First-principles data

rVV10 run on ordered GeS₀.₅Se₁.₅ [Cm, #8], Te_Se center (site 1 of 3), 1 in every 18 substituted finished: calculated widest band gap in the vicinity of the Fermi level = 0.543 eV, calculated occupied-unoccupied gap = 0.543 eV
PBEsol run on ordered ZnAl₁.₅Ga₀.₅Se₄ [R3̄m, #166] finished: mean atomic volume = 21.2 Å³ per atom
PBEsol run on MnPd2Au3Ni6 [Pmm2] finished: mass per unit volume = 12.79 g cm⁻³, mean nearest-neighbor separation = 2.540 Å, cell parameter a = 2.716 Å, b = 4.301 Å, length of lattice vector c = 13.46 Å, mean bond length at the Pd site for 12-fold coordination = 2.702 Å
r2SCAN run on Al₈NiY₂ [P4/mmm, #123], neutral v_Al center (site 2 of 3), 33 atoms/cell finished: avg. 1NN radial relaxation around the defect (+ outward, − inward) = -0.005 Å, maximum displacement of a host atom from its unrelaxed position = 0.041 Å
r2SCAN run on PtCr₄Mo [F4̄3m, #216], neutral Mo_Pt center, 24-atom supercell, elemental reference states finished: defect formation energy = 0.63 eV
HSE06 run on Rh₇CoW [Fmm2, #42] finished: electronic density of states near the Fermi level (within about 0.4 eV) = 0.595 states/eV per atom, spin polarization near EF = 12.36 %, largest local magnetic moment (spin contribution) = 2.392 Bohr magnetons
PBEsol run on Ru₅La₂Si₄ [Fmmm, #69], neutral Hᵢ center, 33-atom supercell, elemental reference states finished: defect formation energy = -0.60 eV
PBEsol run on Al₄Cu₂Ti [R3m, #160], Mo_Ti center, 1 in every 4 substituted finished: electronic density of states near the Fermi level (within about 0.4 eV) = 0.491 states/eV per atom